Calculated properties

- ZnCdSe (Zn fraction 0.375)–Zn$_{0.375}$Cd$_{0.1875}$Mg$_{0.4375}$Se heterointerface (substrate: InP(001)): HSE06 + spin-orbit coupling electron barrier from the first layer into the second 0.552 eV, hole barrier from the first layer into the second 0.350 eV, calculated first layer's gap 1.62 eV, calculated second layer's gap 2.52 eV
- Hg$_{0.4375}$Cd$_{0.5625}$S$_{0.8125}$Te$_{0.1875}$–Hg$_{0.375}$Mg$_{0.625}$S$_{0.4375}$Se$_{0.5625}$ heterointerface (substrate: InP(001)): HSE06 + spin-orbit coupling electron barrier from the first layer into the second 0.602 eV, hole barrier from the first layer into the second 0.513 eV, calculated first layer's gap 0.869 eV, calculated second layer's gap 1.98 eV
- ZnMgS (Zn fraction 0.25)–ZnSSe (Se fraction 0.375) heterointerface (substrate: Zn$_{0.6875}$Cd$_{0.3125}$S(110)): HSE06 + spin-orbit coupling electron barrier from the first layer into the second -0.365 eV, hole barrier from the first layer into the second -1.00 eV, calculated first layer's gap 4.14 eV, calculated second layer's gap 2.77 eV
- Si–SiGe (Ge fraction 0.34375) heterointerface (substrate: Si$_{0.65625}$Ge$_{0.34375}$(001)): HSE06 + spin-orbit coupling electron barrier from the first layer into the second 0.292 eV, hole barrier from the first layer into the second -0.186 eV, calculated first layer's gap 0.896 eV, calculated second layer's gap 1.00 eV
- Zn$_{0.5}$Mg$_{0.5}$S$_{0.1875}$Se$_{0.8125}$–ZnSe heterointerface (substrate: ZnSe(001)): HSE06 + spin-orbit coupling electron barrier from the first layer into the second -0.182 eV, hole barrier from the first layer into the second -0.475 eV, calculated first layer's gap 2.98 eV, calculated second layer's gap 2.32 eV
- MgS0.0625Te0.9375/Cd0.625Mg0.375S0.1875Te0.8125 on CdTe(001): HSE06 + spin-orbit coupling electron barrier from the first layer into the second -0.800 eV, hole barrier from the first layer into the second -0.380 eV, calculated first layer's gap 2.81 eV, calculated second layer's gap 1.63 eV
- SiGe (Ge fraction 0.78125)–SiGe (Ge fraction 0.90625) heterointerface (substrate: Si$_{0.1875}$Ge$_{0.8125}$(001)): HSE06 + spin-orbit coupling electron barrier from the first layer into the second 0.00929 eV, hole barrier from the first layer into the second -0.119 eV, calculated first layer's gap 0.918 eV, calculated second layer's gap 0.808 eV
- In$_{0.1875}$Al$_{0.25}$Ga$_{0.5625}$N–AlGaN (Al fraction 0.5625) heterointerface (substrate: GaN(0001)): HSE06 + spin-orbit coupling electron barrier from the first layer into the second 0.882 eV, calculated first layer's gap 3.03 eV, calculated second layer's gap 4.22 eV
- In0.5Al0.5As/In0.4375Al0.5625As0.5P0.5 on InP(001): HSE06 + spin-orbit coupling electron barrier from the first layer into the second 0.190 eV, hole barrier from the first layer into the second 0.132 eV, calculated first layer's gap 1.43 eV, calculated second layer's gap 1.75 eV
- InAs–GaSb heterointerface (substrate: AlSb(110)): HSE06 + spin-orbit coupling electron barrier from the first layer into the second 0.880 eV, hole barrier from the first layer into the second -0.575 eV, calculated first layer's gap 0.135 eV, calculated second layer's gap 0.441 eV; vs lab value: the interface of GaSb with InAs: conduction band offset 0.92 eV (in size), valence band offset 0.51 eV (in size, InAs grown on GaSb)
- In$_{0.25}$Al$_{0.1875}$Ga$_{0.5625}$As–In$_{0.1875}$Al$_{0.8125}$As$_{0.75}$P$_{0.25}$ heterointerface (substrate: GaAs(001)): HSE06 + spin-orbit coupling electron barrier from the first layer into the second 0.172 eV, hole barrier from the first layer into the second 0.515 eV, calculated first layer's gap 1.26 eV, calculated second layer's gap 1.95 eV
- Al$_{0.875}$Ga$_{0.125}$As$_{0.5625}$P$_{0.4375}$–AlAsP (P fraction 0.0625) heterointerface (substrate: GaAs(001)): HSE06 + spin-orbit coupling electron barrier from the first layer into the second 0.126 eV, hole barrier from the first layer into the second -0.0399 eV, calculated first layer's gap 1.90 eV, calculated second layer's gap 1.99 eV
- CdSSe (Se fraction 0.8125)–InAs$_{0.1875}$P$_{0.75}$Sb$_{0.0625}$ heterointerface (substrate: GaSb(110)): HSE06 + spin-orbit coupling (remark: this method failed a lab check: barrier for electrons) electron barrier from the first layer into the second -0.104 eV
- In0.1875Al0.125Ga0.6875As0.875Sb0.125/GaAs on GaAs(001): HSE06 + spin-orbit coupling electron barrier from the first layer into the second 0.0637 eV, hole barrier from the first layer into the second 0.241 eV, calculated first layer's gap 1.00 eV, calculated second layer's gap 1.30 eV
- ZnTe/MgS0.125Se0.4375Te0.4375 on ZnTe(001): HSE06 + spin-orbit coupling electron barrier from the first layer into the second -0.137 eV, hole barrier from the first layer into the second 1.01 eV, calculated first layer's gap 1.99 eV, calculated second layer's gap 2.86 eV
- AlGaAs (Al fraction 0.875)–InGaP (In fraction 0.5) heterointerface (substrate: GaAs(110)): HSE06 + spin-orbit coupling electron barrier from the first layer into the second -0.00411 eV, hole barrier from the first layer into the second -0.0110 eV, calculated first layer's gap 1.96 eV, calculated second layer's gap 1.95 eV
- GaAs0.125Sb0.875/Al0.25Ga0.75As0.3125Sb0.6875 on InP(001): HSE06 + spin-orbit coupling electron barrier from the first layer into the second 0.0646 eV, hole barrier from the first layer into the second 0.277 eV, calculated first layer's gap 0.659 eV, calculated second layer's gap 1.00 eV
- GaSb–In$_{0.5625}$Al$_{0.125}$Ga$_{0.3125}$As$_{0.5}$Sb$_{0.5}$ heterointerface (substrate: GaSb(001)): HSE06 + spin-orbit coupling electron barrier from the first layer into the second -0.407 eV, hole barrier from the first layer into the second 0.277 eV, calculated first layer's gap 0.589 eV, calculated second layer's gap 0.459 eV
- Si–Si$_{0.6875}$Ge$_{0.1875}$Sn$_{0.125}$ heterointerface (substrate: Si$_{0.53125}$Ge$_{0.46875}$(001)): HSE06 + spin-orbit coupling electron barrier from the first layer into the second 0.319 eV, hole barrier from the first layer into the second -0.398 eV, calculated first layer's gap 0.814 eV, calculated second layer's gap 0.735 eV
- NaTa$_{0.25}$Nb$_{0.75}$O$_3$–SrTi$_{0.75}$Ge$_{0.25}$O$_3$ heterointerface (substrate: NaTa$_{0.25}$Nb$_{0.75}$O$_3$(001)): a dielectric-dependent hybrid + spin-orbit coupling (remark: this method failed a lab check: barrier for electrons) electron barrier from the first layer into the second 0.347 eV
- In$_{0.875}$Al$_{0.125}$P$_{0.75}$Sb$_{0.25}$–InAs heterointerface (substrate: InAs(001)): HSE06 + spin-orbit coupling electron barrier from the first layer into the second -0.553 eV, hole barrier from the first layer into the second 0.0519 eV, calculated first layer's gap 0.801 eV, calculated second layer's gap 0.300 eV
- β-(Al$_{0.375}$Ga$_{0.625}$)$_2$O$_3$–β-(Al$_{0.25}$Ga$_{0.75}$)$_2$O$_3$ heterointerface (substrate: β-Ga$_2$O$_3$(001)): a dielectric-dependent hybrid + spin-orbit coupling electron barrier from the first layer into the second -0.230 eV, calculated first layer's gap 5.71 eV, calculated second layer's gap 5.39 eV
- In$_{0.625}$Ga$_{0.375}$As$_{0.9375}$P$_{0.0625}$–In$_{0.625}$Al$_{0.375}$As$_{0.9375}$P$_{0.0625}$ heterointerface (substrate: In$_{0.625}$Al$_{0.375}$As$_{0.9375}$P$_{0.0625}$(001)): HSE06 + spin-orbit coupling electron barrier from the first layer into the second 0.415 eV, hole barrier from the first layer into the second 0.197 eV, calculated first layer's gap 0.576 eV, calculated second layer's gap 1.19 eV
- In$_{0.5625}$Al$_{0.4375}$As$_{0.3125}$Sb$_{0.6875}$–AlGaSb (Al fraction 0.3125) heterointerface (substrate: InAs(001)): HSE06 + spin-orbit coupling electron barrier from the first layer into the second 0.337 eV, hole barrier from the first layer into the second -0.125 eV, calculated first layer's gap 0.784 eV, calculated second layer's gap 0.996 eV